Simulation summary

According to RPBE on rescaled r2SCAN geometries, Va_V^0 in V (vanadium) (Im-3m) (remark: not checked against measurements; run without spin, though r2SCAN would give the crystal moments) has a ΔE_f of 2.4 eV. In the lab, V (bcc, Im-3m) shows a vacancy formation energy of 2.1 eV. According to PBEsol on rescaled r2SCAN geometries, Va_C^0 in ZrC (zirconium carbide) (Fm-3m) (Δμ_C = 0 relative to the pure element) (remark: not checked against measurements) has a ΔE_f of 1.0 eV. According to r2SCAN+rVV10 on rescaled r2SCAN geometries, Va_C^0 in MoC (molybdenum monocarbide) (P-6m2) (Δμ_C = 0 relative to the pure element) (remark: not checked against measurements) has a ΔE_f of 2.1 eV. According to PBEsol on rescaled r2SCAN geometries, Va_Zr^0 in Zr (zirconium) (P63/mmc) (remark: not checked against measurements) has a ΔE_f of 2.2 eV. As measured, Zr (β (bcc), Im-3m) has a vacancy formation energy of 1.75 eV. According to PBEsol on rescaled r2SCAN geometries, a neutral Al vacancy in Ni3Al (Pm-3m) (removed Al referred to the pure element) (remark: not checked against measurements; run without spin, though r2SCAN would give the crystal moments) has a ΔE_f of 4.0 eV. At the r2SCAN level, Va_Ti^0 in TiAl (titanium aluminide) (P4/mmm) (Δμ_Ti = 0 relative to the pure element) (remark: not checked against measurements; run without spin, though r2SCAN would give the crystal moments) shows a ΔE_f of 2.1 eV. According to RPBE on rescaled r2SCAN geometries, Va_Cu^0 in CuAl2 (copper dialuminide) (I4/mcm) (Δμ_Cu = 0 relative to the pure element) (remark: not checked against measurements) has a ΔE_f of 1.0 eV. According to r2SCAN, Va_Mo^0 in Mo3Al (Pm-3n) (Δμ_Mo = 0 relative to the pure element) (remark: not checked against measurements) has a ΔE_f of 3.4 eV. At the r2SCAN level, a neutral Os vacancy in Os (P63/mmc) (remark: not checked against measurements) shows a ΔE_f of 3.3 eV. At the PBEsol on rescaled r2SCAN geometries level, Va_Ru^0 in Ru2Al3 (I4/mmm) (Δμ_Ru = 0 relative to the pure element) (remark: not checked against measurements) shows a ΔE_f of 2.4 eV. At the r2SCAN+rVV10 on rescaled r2SCAN geometries level, Va_C^0 in Ti2AlC (P63/mmc) (Δμ_C = 0 relative to the pure element) (remark: not checked against measurements) shows a ΔE_f of 3.4 eV. At the RPBE on rescaled r2SCAN geometries level, Va_O^0 in RuO2 (ruthenium(IV) oxide) (P42/mnm) (Δμ_O = 0 relative to the pure element) (remark: not checked against measurements; run without spin, though r2SCAN would give the crystal moments) shows a ΔE_f of 3.2 eV. According to r2SCAN, Va_Al^0 in Al3Sc (scandium trialuminide) (Pm-3m) (Δμ_Al = 0 relative to the pure element) (remark: not checked against measurements) has a ΔE_f of 1.5 eV. According to PBEsol on rescaled r2SCAN geometries, Va_W^0 in WN (tungsten mononitride) (Pm-3m) (Δμ_W = 0 relative to the pure element) (remark: not checked against measurements) has a ΔE_f of 4.5 eV. According to PBEsol on rescaled r2SCAN geometries, Va_Ni^0 in NiAl (nickel monoaluminide) (Pm-3m) (Δμ_Ni = 0 relative to the pure element) (remark: not checked against measurements) has a ΔE_f of 1.1 eV.